Computed values

crystal, space group, system, functional, remark, result
thallium molybdenum selenide (TlMo₆Se₈), #148, r2SCAN structure, r2SCAN + Boltzmann transport with a constant relaxation time, this method missed its lab check on Hall coefficients for a constant mean free path; a component's sign depends on the scattering that is assumed, "295 K ordinary Hall coeff. (low field, B along a, − for electrons, + for holes) 8.12 ×10⁻¹⁰ m³/C; ordinary Hall resistivity per unit field ρ_H/B at 295 K for weak B along c (negative for electron-like conduction) 10.3 ×10⁻¹⁰ m³/C; ordinary R_H at 295 K (low-field limit, directional average, negative if electron-like) 8.86 ×10⁻¹⁰ m³/C"
"fluorinated rutile GeO2(110), with 5.6 terminal F and 5.6 bridging F per nm²", -, "etch step *GeF2 + HF(g) → *GeF2-F + H (on 1 O) (HF splitting its H-F bond), at a site with one Ge that starts bonded to O at 1.84, O at 1.84, O at 1.86, O at 1.86, F at 1.92 and F at 1.92 Å, 1.07 nm² cell", r2SCAN+rVV10, sensitive to the slab's thickness, calculated pre-reaction bandgap of the thin slab with surface states 2.75 eV
gas-phase ion-pair formation e⁻ + SnMe2F → SnMeF⁺ + CH3⁻ + e⁻, -, -, CCSD(T)//ωB97X-D3(BJ), not checked against measurements, thermodynamic energy threshold E_thr at 0 K 9.94 eV
amorphous Al2O3 with 7.2 OH per nm², -, "reaction [C3H7O]* + Mo(CO)6 → [C3H7O]Mo(CO)5* + CO at a full inhibitor layer of isopropanol (bound by iPrOH + OH* → C3H7O* + H2O; 3.6 per nm²), less one molecule per cell,, 1.11 nm² cell", optB88-vdW//r2SCAN+rVV10, not checked against measurements; one patch of a glass that a learned potential made; the slab has a lower form, E_TS − E(separated reactants) 0.53 eV; energy barrier with respect to the adsorbed state 1.37 eV; ΔE_r for forming the adsorbed products from the non-interacting reactants 0.21 eV; overall energy change of reaction from isolated reactants to isolated products 0.23 eV
the gas-phase dissociation ZnEt2(NH3) → ZnEt2 + NH3, -, -, PBE0-D3(BJ)//ωB97X-D3(BJ), not checked against measurements, 0 K bond dissociation energy 0.32 eV
lithium metatantalate (LiTaO₃), #161, "LiNbO3-type structure, in shear on (01-12) along [0-111], other stresses relaxed", DFT (r2SCAN), -, "lowest vibrational frequency of a small supercell strained 17.5% in shear (rigid translations removed, imaginary shown as negative) 2.90 THz"
the reaction NH3* → NH2* + H* on Ru(0001) precovered with 1.3 (Cp) per nm², -, 1.59 nm² cell, optB88-vdW//rev-vdW-DF2, not checked against measurements, ΔE of reaction with adsorbates at infinite separation -0.23 eV
H-Si(110) with one Si-H bond on each topmost Si atom, -, "recoil ejection of SiH from the surface, kick 50° from the outward normal at a random open azimuth to the group SiH as a whole, which has 3 Si-Si bonds to the surface and whose Si lies 1.22 Å below the highest atom, 1.25 nm² cell at 0 K, one trajectory after a recoil of 12.64 eV", r2SCAN molecular dynamics, -, "maximum attractive force on the departing SiH 2.39 eV/Å; outward z-displacement of SiH at the point of maximum force 1.13 Å; SiH exit angle relative to the normal as it clears the surface 71 °; E_trans,∥(SiH) on clearing the surface 2.37 eV; internal kinetic energy E_kin,int of SiH on clearing the surface 0.20 eV; instantaneous kinetic energy of the substrate atoms as the SiH breaks clear 1.65 eV"
rhodium monosilicide (RhSi), #198, "freestanding 0.54-nm-thick (111)-oriented thin film, 8 atomic layers, unlike faces with the top one Rh-terminated and cut 0.81 Å above the next Si layer, 300 K, current along [10-1]", RPBE on rescaled r2SCAN geometries, not checked against measurements, "Sharvin conductance per unit width 2.65 G₀/nm; area-normalized ballistic conductance 0.375 ×10¹⁵ S/m²; ballistic conductance per unit area relative to bulk 3.61; bulk-normalized conductivity (CRTA, same τ as bulk) 2.28"
zinc blende Al0.67Sc0.33N with In on 16.7% of the cation sites, -, "stress-free, one quasi-random Al24Sc16In8N48 cell", DFT (PBEsol), not checked against measurements, a lattice parameter 4.629 Å
free-standing (001) slab of polar orthorhombic (Pca21) HfO₂ with 6 cation layers, -, "polar axis c, 1×2 cell, with 3 × (F⁻ added on the positive face and O replaced by F on the negative face) per 52 Å² cell", r2SCAN+rVV10, not checked against measurements; it may have no barrier to the lower form; only metastable, mean M–(μ_4-O) bond distance on the face with positive bound charge 2.20 Å; average q_Bader of O bound to 4 cations (P+ face) -1.35 e
isolated system of one neutral krypton atom and one neutral barium atom, -, "lowest electronic state found, relative to the separate atoms", scalar-relativistic Hartree-Fock, not checked against measurements, energy relative to the separated atoms at R = 3.75 Å 0.242 eV; energy relative to the separated atoms at R = 4 Å 0.177 eV
wurtzite Al₀.₇₅Sc₀.₂₅N with 16.7% Y on the cation sublattice, -, "(0001) film at +1% biaxial strain, one quasi-random Al28Sc12Y8N48 cell, single domain", DFT (LDA), the same calculation in r2SCAN+rVV10 missed its lab check, "piezoelectric charge constant d33,f of a clamped film, perpendicular to the film plane 19.50 pm/V"
Pd on free-standing pristine graphene under +2% biaxial strain (tensile), -, where it lands, r2SCAN+rVV10, this method missed its lab check, vertical distance from the sheet midplane 2.06 Å
gas-phase dissociation GeCl3(OPh)⁺ → GeCl3 + OPh⁺, -, -, ωB97M-V//ωB97X-D3(BJ), not checked against measurements, dissociation energy at 0 K 3.06 eV
gas-phase reaction Al(N(CH3)2)2Cp → Al(N(CH3)2)(CH3N)Cp + CH3, -, -, CCSD(T)//PBE0-D3(BJ), not checked against measurements, 298 K enthalpy of reaction 345.9 kJ/mol